Computed values

Compound  Symmetry  System  Functional  Remark  ⁶⁹Ga quadrupole coupling constant [MHz]  net spin within the atom's Voronoi cell [electrons]
InGaZnO4  P2/m  Sn on Ga's site next to a vacancy of Zn, Ga and Zn ordered in rows, charge 0, spin 1/2, about C1 symmetry, nucleus: Ga with 5 O at 1.86 to 2.18 Å, 4.46 Å from the atom with the most spin  PBEsol on HSE06 geometries  this charge is never the stable one  12.9  0.000